Computed values

gas-phase reaction InH3 + HF → InH2F + H2 by ωB97M-V//PBE0-D3(BJ) (remark: not checked against measurements) -> reaction enthalpy at 298 K -64.6 kJ/mol, Gibbs energy of reaction at 298 K and 1 bar -62 kJ/mol, Gibbs energy of reaction at 500 K and 1 bar -61 kJ/mol, Gibbs energy of reaction at 700 K and 1 bar -61 kJ/mol
gas-phase ligand exchange Al(CH3CH(CH3)O)(CH3)2 + BH3 → AlH(CH3CH(CH3)O)(CH3) + BH2CH3 by CCSD(T)//ωB97X-D3(BJ) (remark: not checked against measurements) -> reaction enthalpy at 298 K -8.3 kJ/mol
gas-phase reaction GeH3(NiPr2) → GeH2 + HNiPr2 by ωB97M(2)//PBE0-D3(BJ) (remark: not checked against measurements) -> reaction enthalpy at 298 K 141.7 kJ/mol
gas-phase reaction TaCl3 → TaCl2 + Cl by CCSD(T)//PBE0-D3(BJ) (remark: a ground state's spin is unsure) -> reaction enthalpy at 298 K 462.2 kJ/mol
gas-phase reaction SeI2 + H2O → SeI(OH) + HI by CCSD(T)//PBE0-D3(BJ) (remark: not checked against measurements) -> reaction enthalpy at 298 K 99.7 kJ/mol
gas-phase reaction BHCl2 → BCl + HCl by optB88-vdW//PBE0-D3(BJ) (remark: not checked against measurements) -> reaction enthalpy at 298 K 351.1 kJ/mol
the gas-phase reaction C6H5NH2 + cyclo[OSiH2OSiH2OSiH2] → C6H5NHSiH2OSiH2OSiH2OH, second reactant: a molecular model of a siloxane ring of three Si; surface modeled: silica by r2SCAN-D4//ωB97X-D3(BJ) (remark: not checked against measurements) -> reaction enthalpy at 298 K 6.9 kJ/mol
the gas-phase reaction GeCp2 + H2O → GeCp(OH) + CpH by CCSD(T)//PBE0-D3(BJ) (remark: not checked against measurements) -> reaction enthalpy at 298 K 0.0 kJ/mol
gas-phase reaction Bi(OtBu)3 → Bi(OH)(OtBu)2 + Me2C=CH2 by PBE0-D3(BJ) (remark: not checked against measurements) -> reaction enthalpy at 298 K 64.1 kJ/mol, reaction entropy at 298 K and 1 bar 192 J/(mol K)
gas-phase reaction NbI4 → NbI3 + I by ωB97M-V//PBE0-D3(BJ) (remark: not checked against measurements; unsure, as CCSD(T) disagrees) -> reaction enthalpy at 298 K 246.4 kJ/mol
the gas-phase reaction SiI3N(C(CH3)(NCH3))(CH3) → SiIN(C(CH3)(NCH3))(CH3) + I2 by optB88-vdW//PBE0-D3(BJ) (remark: not checked against measurements) -> reaction enthalpy at 298 K 214.2 kJ/mol
the gas-phase silylation WOCl4 + SiHCl3 → WO(SiCl3)Cl3 + HCl by ωB97M-V//ωB97X-D3(BJ) (remark: not checked against measurements) -> reaction enthalpy at 298 K 64.7 kJ/mol, Gibbs energy of reaction at 100 °C and 1 bar 70.9 kJ/mol, Gibbs energy of reaction at 200 °C and 1 bar 73.2 kJ/mol, Gibbs energy of reaction at 300 °C and 1 bar 75.5 kJ/mol, Gibbs energy of reaction at 400 °C and 1 bar 77.9 kJ/mol
gas-phase reaction Si(OCH3)3(CH2CH2CH3) + Si(OH)3(Si(OH)3) → Si(OCH3)2(Si(OH)3)(CH2CH2CH3) + Si(OH)3(OCH3), second reactant: a molecular model of an oxygen vacancy, which is an Si-Si bond; surface modeled: silica by PW6B95-D3(BJ)//ωB97X-D3(BJ) (remark: not checked against measurements) -> reaction enthalpy at 298 K -1.6 kJ/mol
the gas-phase reaction AlI3 + H2O → AlI2(OH) + HI by ωB97M-V//PBE0-D3(BJ) (remark: not checked against measurements) -> reaction enthalpy at 298 K 5.7 kJ/mol, Gibbs energy of reaction at 298 K and 1 bar 2 kJ/mol, Gibbs energy of reaction at 500 K and 1 bar -2 kJ/mol, Gibbs energy of reaction at 700 K and 1 bar -7 kJ/mol
the gas-phase reaction SiCl3(CH2CH2CH3) + SiH3OH → SiCl2(OSiH3)(CH2CH2CH3) + HCl, second reactant: a molecular model of a lone silanol, in its smallest model; surface modeled: silica by PBE0-D3(BJ)//ωB97X-D3(BJ) (remark: not checked against measurements) -> reaction enthalpy at 298 K -29.6 kJ/mol
gas-phase reaction Si3H8 → Si(SiH3)2 + H2 by ωB97M-V//PBE0-D3(BJ) -> reaction enthalpy at 298 K 223.6 kJ/mol, Gibbs energy of reaction at 298 K and 1 bar 186 kJ/mol, Gibbs energy of reaction at 500 K and 1 bar 158 kJ/mol, Gibbs energy of reaction at 700 K and 1 bar 130 kJ/mol